(100) surface of Si0.5Ge0.5 in the 2×1 reconstruction with one H at each end of every dimer, etch step (*Si)2Si(OH)2 + H2O(g) → (*Si)Si(OH)3 + *SiH (H2O breaking the Si-Si back bond; once the site has reacted with 1 H2O), reacting Si initially bonded to two O (1.64, 1.65 Å) and two Si (2.36, 2.36 Å), breaking the 2.36 Å bond, cell area 1.22 nm² by r2SCAN+rVV10 (remark: one random arrangement of the alloy) → change Δp in the outward component of the cell's electric dipole moment from the starting surface to the activated complex -0.06 e Å, net charge on the reacting O atom at the transition state from Hirshfeld population analysis -0.12 e, net charge on the reacting H atom at the transition state from Hirshfeld population analysis 0.14 e, Δμ_⊥ per cell (initial surface → adsorbed products, outward positive) -0.10 e Å
a-SiO2 slab with a trimethylsilyloxy surface density of 2.1/nm² and a surface OH density of 2.1/nm², etch step (*O)3Si(OH) + HCl(g) → (*O)2SiCl(OH) + *OH (HCl breaking the Si-O back bond), at the silicon atom originally bound to oxygen at 1.61, 1.61, 1.62 and 1.65 Å, with the 1.65 Å bond being cleaved, 1.45 nm² slab model by r2SCAN+rVV10 (remark: one patch of a glass that a learned potential made; one site of one small amorphous model; the reference surface relaxed to a lower form) → Δμ_⊥ per cell (initial surface → adsorbed products, outward positive) 0.09 e Å